First-principles data

Within vdW-DF-C09, AgKCl$_{3}$ in C2/c, #15 (remark: doubtful: it relaxed to a cell whose proportions differ from the given one's by over 8%) is found to have a volume of 25 Å³ per atom.
Al$_{4}$CuAg$_{2}$Ir in P3m1, #156 ((0001)-plane biaxial strain: +1.5%) was studied in DFT (PBEsol), where its volume equals 16 Å³ per atom.